Computed values

monoclinic Cr₂TiS₄ (space group Cm) / r2SCAN / single-crystal elastic constant C11: 115 GPa / single-crystal elastic constant C12: 26.9 GPa / single-crystal elastic constant C13: 45.2 GPa / single-crystal elastic constant C22: 164 GPa / single-crystal elastic constant C23: 44.2 GPa / single-crystal elastic constant C33: 140 GPa
monoclinic CaBi₂RuO₆ (space group C2) / r2SCAN / modulus of rigidity (G): 22.7 GPa / E-modulus: 60.5 GPa / Poisson ratio: 0.33 / calculated density: 7.78 g cm⁻³ / bulk modulus under hydrostatic loading: 55.2 GPa / universal anisotropy factor A_U: 18
triclinic C₁₇H₁₆O₃S (space group P1̄) / r2SCAN+rVV10 / NN C–H separation: 1.08 Å / NN C–O separation: 1.36 Å / shortest C–C distance: 1.37 Å / NN O–S separation: 1.44 Å
tetragonal NaDyCu₂F₈ (space group I422) / r2SCAN (remark: 4f levels left out) / formation energy relative to the convex hull: 0.0 meV/atom / calculated density: 5.26 g cm⁻³ / total moment (4f moments not included): 0.00 μB per formula unit
NaIn3S5 (space group Pbam) / r2SCAN / V_zz at the Na nucleus: -0.61 ×10²¹ V/m² / (V_xx − V_yy)/V_zz at the Na site: 0.56 / Na NQCC (absolute value): 1.54 MHz / highest-frequency Na NQR line: 0.810 MHz
monoclinic Cs₂RbTl₃Br₆ (space group C2/m) / r2SCAN+rVV10 / VB1–VB2 splitting: 0.00 eV
6H-Ba₃Cr₂MoO₉ / r2SCAN+U / modulus of rigidity (G): 85.4 GPa / E-modulus: 213 GPa / Poisson ratio: 0.25 / calculated density: 6.37 g cm⁻³ / bulk modulus under hydrostatic loading: 140 GPa / universal anisotropy factor A_U: 0.04
tetragonal MgHg₃Te₄ (space group I4̄2m) / r2SCAN shifted to the HSE06 gap + spin-orbit coupling / n(E ⊥ c) at 589 nm: 3.70 / index of refraction for c-polarized light (589 nm): 3.68
monoclinic Rh₅IrIn₆ (space group P2/m) / r2SCAN / ε_2 at 0.5 eV excluding the intraband (Drude) term: 25 / ε_2 at 0.75 eV excluding the intraband (Drude) term: 19 / ε_2 at 1 eV excluding the intraband (Drude) term: 19 / ε_2 at 1.25 eV excluding the intraband (Drude) term: 18 / ε_2 at 1.5 eV excluding the intraband (Drude) term: 16 / ε_2 at 2 eV excluding the intraband (Drude) term: 15
rhombohedral ScZr₃Al₈ (space group R3m) / r2SCAN / bulk modulus: 115 GPa
rhombohedral InAlCr₂O₆ (space group R3) / r2SCAN+U / ⟨q_Bader⟩(In): 1.96 e / ⟨q_Bader⟩(Al): 2.58 e / ⟨q_Bader⟩(Cr): 1.87 e / ⟨q_Bader⟩(O): -1.38 e
tetragonal YMg₃Ag₄ (space group P4/mmm) / r2SCAN / ⟨q_Bader⟩(Y): 1.65 e / ⟨q_Bader⟩(Mg): 1.52 e / ⟨q_Bader⟩(Ag): -1.55 e
Rb2SbBrCl6 (space group P-1) / r2SCAN+rVV10 / hole mass m_h at 5 degrees from [011]: 0.88 m_0 / hole effective mass m_h* at 5° from the (100) normal: 2.5 m_0
rhombohedral Cr₃Mn₃Ni₁₆Si₇ (space group R3m) / r2SCAN / ρλ figure of merit along the worst transport axis: 32.0 ×10⁻¹⁶ Ω m² / spin polarization P of the electric current: -6 %
triclinic ZnSnP₂O₇ (space group P1̄) / r2SCAN shifted to the HSE06 gap / direct absorption onset at α = 1 μm⁻¹: 5.23 eV / theoretical absorption edge offset above E_g: 0.23 eV / direct absorption onset at α = 10 μm⁻¹: 5.44 eV / direct absorption coefficient at 589 nm: 0.00 per μm / ideal solar conversion efficiency of a 0.5 micron thick PV cell without phonon-assisted absorption: 0.0 %
tetragonal Y₂Rh₅Sb₂ (space group P4/mmm) / r2SCAN / V_zz at the Sb nucleus: 19.0 ×10²¹ V/m² / (V_xx − V_yy)/V_zz at the Sb site: 0.00 / Sb NQCC (absolute value): 250 MHz / highest-frequency Sb NQR line: 74.9 MHz
HfZrAg6 (space group Pmm2) / r2SCAN / DOS at E_F with SOC: 0.59 per eV per atom
hexagonal Zr₂Co₁₂P₇ (space group P6̄) / r2SCAN / mean Bader basin volume V_Bader of Zr: 12.5 Å³ / mean Bader basin volume V_Bader of Co: 10.1 Å³ / mean Bader basin volume V_Bader of P: 13.4 Å³
tetragonal CaLaPd₅Sb₂ (space group P4/mmm) / r2SCAN / Ca 3d projected DOS at the Fermi level (states/eV per Ca atom): 0.080 / La 5d projected DOS at the Fermi level (states/eV per La atom): 0.35 / La 4f projected DOS at the Fermi level (states/eV per La atom): 0.058 / Pd 4d projected DOS at the Fermi level (states/eV per Pd atom): 0.14 / Sb 5s projected DOS at the Fermi level (states/eV per Sb atom): 0.022 / Sb 5p projected DOS at the Fermi level (states/eV per Sb atom): 0.22
monoclinic NiMnTe₄ (space group P2/m) / r2SCAN+rVV10 / plasma frequency: 4.11 eV / rms electron group velocity at E_F: 6.22 ×10⁵ m/s / ρ_0 × λ: 19.2 ×10⁻¹⁶ Ω m² / lowest Drude plasma frequency: 3.91 eV / max. plasma freq.: 4.34 eV / ρλ product along the best axis: 17.2 ×10⁻¹⁶ Ω m²
SrAu3Ge (space group P4/nmm) / r2SCAN / width of the hyperbolic region: 0.00 eV / ⟨ε_2^inter⟩ (800–2500 nm): 24
orthorhombic La₂Mg₄RhCu (space group Amm2) / r2SCAN / C_abs/V of a small sphere in water (400–700 nm): 20 μm²/μm³ / C_abs/V of a small sphere in water (700–1350 nm): 5.4 μm²/μm³
orthorhombic Pb₆Sb₂O₁₃ (space group Imm2) / r2SCAN / hole effective mass along the a axis: 1.9 m_0 / c-axis hole mass m_h,c: 9.8 m_0 / b-axis hole effective mass: 10 m_0
orthorhombic CsCuPuTe₃ (space group Cmcm) / r2SCAN+rVV10 / V_zz at the Cs nucleus: 3.93 ×10²¹ V/m² / (V_xx − V_yy)/V_zz at the Cs site: 0.76 / Cs NQCC (absolute value): 0.326 MHz / highest-frequency Cs NQR line: 0.065 MHz / V_zz at the Cu nucleus: 0.146 ×10²¹ V/m² / (V_xx − V_yy)/V_zz at the Cu site: 0.37